First-principles data

With PBEsol on HSE06 geometries, we obtain for Ti on Hf's site next to Zr on Hf's site in monoclinic HfO2 [P21/c] (charge -2, spin 1, about C1 symmetry, nucleus: Hf with 7 O at 2.05 to 2.27 Å, 3.39 Å from the atom with the most spin) (remark: hardly checked against measurements for such a metal; the isotropic part lacks core polarization) an isotropic ¹⁷⁷Hf hyperfine coupling a of 3.56 MHz and an axial ¹⁷⁷Hf hyperfine coupling b (A∥ = a + 2b) of -0.25 MHz.